Compound & Space group & Case & Functional & Remark & Result \\
\hline
baddeleyite (zirconia) & - & Ta atom occupying a Zr lattice site next to interstitial O, charge 0, spin 1/2, about C1 symmetry & PBEsol on HSE06 geometries & this charge is never the stable one & N↑ − N↓ summed over all O atoms 1.03 electrons; N↑ − N↓ summed over all Ta atoms 0.00 electrons; N↑ − N↓ summed over all Zr atoms -0.03 electrons \\
zircon (ZrSiO$_4$) & - & P atom occupying a Si lattice site next to a missing Si atom, charge 0, spin 1/2, about Cs symmetry & HSE06 & - & N↑ − N↓ summed over all O atoms 1.02 electrons; N↑ − N↓ summed over all P atoms 0.00 electrons; N↑ − N↓ summed over all Si atoms 0.00 electrons; N↑ − N↓ summed over all Zr atoms -0.02 electrons \\
quartz (silica) & P3$_2$21 & Tc atom occupying a Si lattice site, charge 0, spin 1/2, about C2 symmetry & r2SCAN on HSE06 geometries & the ground state is unsure & N↑ − N↓ summed over all O atoms 0.23 electrons; N↑ − N↓ summed over all Si atoms 0.02 electrons; N↑ − N↓ summed over all Tc atoms 0.74 electrons \\
bixbyite yttrium oxide & - & Zn atom occupying an Y lattice site, charge +2, spin 3/2, on the Y site with 6 O at a mean 2.28 Å, about C3 symmetry & DD-PBE0 on HSE06 geometries & a lower, rearranged state exists; the ground state is unsure & N↑ − N↓ summed over all O atoms 3.06 electrons; N↑ − N↓ summed over all Y atoms -0.06 electrons; N↑ − N↓ summed over all Zn atoms -0.01 electrons \\